Calculated properties

Formula  System  Theory  Remark  Optical dielectric constant along the a axis  ε^∞_bb  ε^∞_cc
a (001) superlattice of rutile TiO2 and HfO2  1 and 1 cation planes in turn, stress-free, space group Cmm2, the ideal rutile cell's axes a ≤ b  LDA  the same calculation in PBEsol on the r2SCAN+rVV10 structure missed its lab check  5.69  5.69  6.10
rutile cell of 16 TiO2 formula units with 2 Ti replaced with Al and 1 O atom removed  lowest arrangement found, (101) film strained 50% of the way to the lattice of RuO2, space group P1, the ideal rutile cell's axes  LDA  the same calculation in PBEsol on the r2SCAN+rVV10 structure missed its lab check; the rutile cell can't hold a distortion that may lower it; for one orientation of the dopants  6.34  6.26  7.71
rutile cell of 8 TiO2 formula units with 2 Ti replaced with Al and 1 O atom removed  lowest arrangement found, stress-free, space group Cm, the ideal rutile cell's axes a ≤ b  PBEsol on r2SCAN+rVV10 geometries  this method missed its lab check; a lower form of the rutile cell exists  5.57  5.57  6.51
rutile-phase TiO2 with 6 substitutional Zr on the Ti sublattice per 8-formula-unit supercell  one quasi-random cell, stress-free, space group Cm, the ideal rutile cell's axes a ≤ b  LDA  the same calculation in PBEsol on the r2SCAN+rVV10 structure missed its lab check  5.38  5.38  6.14
SrTiO3 perovskite  (111) film at +0.5% biaxial strain, space group Cc, pseudocubic axes a ≤ b ≤ c  GGA-PBEsol  the same calculation in PBEsol on the r2SCAN+rVV10 structure missed its lab check; its symmetry isn't settled  6.02  6.09  6.09
rutile TiO2 with 4 interstitial H and 1 Ti vacancy in 16 formula units  lowest arrangement found, stress-free, space group C2/m, the ideal rutile cell's axes a ≤ b  PBEsol on r2SCAN+rVV10 geometries  this method missed its lab check  6.71  6.71  8.02
perovskite (SrHfO3)_8 containing 4 substitutional Ca at Sr positions  one quasi-random cell, stress-free, space group Pm, pseudocubic axes a ≤ b ≤ c  PBEsol on r2SCAN+rVV10 geometries  this method missed its lab check  4.41  4.44  4.47
rutile TiO2 with 1 N for O and 1 F for O in 16 formula units  lowest arrangement found, stress-free, space group Fmm2, the ideal rutile cell's axes a ≤ b  PBEsol on r2SCAN+rVV10 geometries  this method missed its lab check  7.25  7.25  8.61
anatase TiO2 with 1 Ba for Ti and 2 interstitial H in 16 formula units  lowest arrangement found, stress-free, space group C2, the ideal anatase cell's axes a ≤ b  PBEsol on r2SCAN+rVV10 geometries  this method missed its lab check  6.31  6.31  5.86
a (100) superlattice of rutile TiO2 and GeO2  2 and 1 cation planes in turn, stress-free, space group Pnnm, the ideal rutile cell's axes  LDA  the same calculation in PBEsol on the r2SCAN+rVV10 structure missed its lab check  5.91  5.94  7.48
TiO2 in the anatase structure  (112) film at -0.5% biaxial strain, space group C2/c, the ideal anatase cell's axes a ≤ b  GGA-PBEsol  the same calculation in PBEsol on the r2SCAN+rVV10 structure missed its lab check  6.86  6.86  6.27
(Gd + F)-doped rutile TiO2 (8-f.u. cell, 1 Ti replaced with Gd, 1 O replaced with F)  lowest arrangement found, stress-free, space group P1, the ideal rutile cell's axes a ≤ b  GGA-PBEsol  the same calculation in PBEsol on the r2SCAN+rVV10 structure missed its lab check  5.60  5.57  6.44
8-formula-unit perovskite SrHfO3 cell containing 1 Al in place of Hf and 1 H on interstitial sites  lowest arrangement found, stress-free, space group P1, pseudocubic axes a ≤ b ≤ c  LDA  the same calculation in PBEsol on the r2SCAN+rVV10 structure missed its lab check  4.43  4.27  4.41
anatase TiO2:Te (4 Te_Ti per 8 f.u.)  one quasi-random cell, stress-free, space group P1, the ideal anatase cell's axes a ≤ b  PBEsol on r2SCAN+rVV10 geometries  this method missed its lab check; the anatase cell is partly reconstructed; functionals give different forms of the anatase cell  5.82  5.44  5.80
perovskite SrHfO3  (001) film at 0% biaxial strain, space group Pnma, pseudocubic axes a ≤ b  GGA-PBEsol  the same calculation in PBEsol on the r2SCAN+rVV10 structure missed its lab check  4.45  4.42  4.45
perovskite SrTiO3 with 1 Bi for Sr and 1 Li for Sr in 8 formula units  lowest arrangement found, stress-free, space group P4mm, pseudocubic axes a ≤ b ≤ c  GGA-PBEsol  the same calculation in PBEsol on the r2SCAN+rVV10 structure missed its lab check  6.05  6.05  5.50